formula	case	functional	result
AlMe2Cl adsorbed on Si(110), with one H on each top Si atom	coverage 0.80 per nm², intact	r²SCAN+rVV10	net QTAIM charge of the adsorbate 0.00 e; adsorption-induced vacuum level shift 0.35 eV
Ti(N(CH3)2) on the N/Ti-terminated TiN(100) surface	-	rev-vdW-DF2	net atoms-in-molecules (AIM) charge of the adsorbate 0.22 e; ΔWF on adsorption, 1.07 nm² per adsorbate -0.18 eV; highest harmonic vibrational frequency of the adsorbate 3010 cm⁻¹